Simulation summary

crystal  symmetry  theory  result
CaLa2Zn8  No. 71  r²SCAN  average volume of calcium atoms by Bader partitioning 15.1 Å^3; average volume of lanthanum atoms by Bader partitioning 23.6 Å^3; average volume of zinc atoms by Bader partitioning 21.0 Å^3
KCeMnTe3  No. 63  r²SCAN+rVV10  ΔE_hull 11 meV/atom; crystal binding energy relative to isolated atoms 4.00 eV atom⁻¹; density ρ 4.90 g/cm3; ΔEf with SOC -1.281 eV atom⁻¹
Au2MnIn  Fm-3m  r²SCAN  mean net atomic charge of Au from Bader analysis -0.86 e; mean net atomic charge of Mn from Bader analysis 0.97 e; mean net atomic charge of In from Bader analysis 0.75 e
NiPd3Sb12  No. 148  r²SCAN+rVV10  Vzz(Ni) -1.18 ×10²¹ V/m²; ηQ(Ni) 0.00; Ni quadrupolar coupling magnitude 4.64 MHz; highest NQR transition frequency for Ni 2.32 MHz; Vzz(Pd) -1.01 ×10²¹ V/m²; ηQ(Pd) 0.58
BaNiReO6  No. 5  r²SCAN+U  saturation magnetization 0.090 T
YFeGe3  No. 107  r²SCAN  magnetization M 0.11 μB per atom
Ca3Pd2Sn3  No. 12  r²SCAN  mean net atomic charge of Ca from Bader analysis 1.37 e; mean net atomic charge of Pd from Bader analysis -1.01 e; mean net atomic charge of Sn from Bader analysis -0.70 e
ScZrMnCo3  No. 160  r²SCAN  unscreened free-carrier plasma energy ħω_p 3.33 eV; energy of the lowest plasmon mode 9.57 eV; Q_LSP (−ε′/ε″) at 633 nm 0.00; solar absorptance αs (opaque) 39 %; daylight transmission at 10 nm thickness 17 %; hyperbolic spectral bandwidth Δ(ħω) 0.00 eV